First-principles data

## Mg2CuZn2 (Pmmn)
r²SCAN results
ε2 at 0.5 eV excluding the intraband (Drude) term: 93
ε2 at 0.75 eV excluding the intraband (Drude) term: 58
ε2 at 1 eV excluding the intraband (Drude) term: 41
ε2 at 1.25 eV excluding the intraband (Drude) term: 26
ε2 at 1.5 eV excluding the intraband (Drude) term: 33
ε2 at 2 eV excluding the intraband (Drude) term: 28

## Ni3ZnB (Pmma)
r²SCAN results
ρλ figure of merit along the worst transport axis: 19.6 ×10⁻¹⁶ Ω m²

## C14H13N3O2S (P-1)
r2SCAN+rVV10 results
energy above the convex hull: 267 meV per atom
cohesive energy: 4.97 eV/atom
mass density: 1.54 g/cm^3

## BaNi12B6 (R-3m)
r²SCAN results
formation energy per atom: -0.3 eV/atom

## Cm2O2S (P-3m1)
r2SCAN shifted to the HSE06 gap results
refractive index n (λ → ∞): 2.30
electronic dielectric constant: 5.31
n at 589 nm: 2.38
Δn(λ → ∞): 0.010
birefringence at a wavelength of 589 nm: 0.010
Vd: 23

## SrZnGe (P-6m2)
r²SCAN results
shortest Zn–Ge bond length: 2.48 Å
shortest Sr–Zn bond length: 3.39 Å

## Sr3TiO5 (I4/mcm)
r²SCAN results
Pugh's ratio B/G: 1.73
longitudinal wave velocity: 5.57 km s⁻¹
S-wave velocity VS: 3.18 km s⁻¹
mean acoustic wave velocity: 3.54 km s⁻¹
Debye temperature θD: 426 K
glass limit of κ_lat: 1.1 W/m·K

## TiMnSb (P4/nmm)
r²SCAN results
d ln M/d ln V: 1.10
B: 86.4 GPa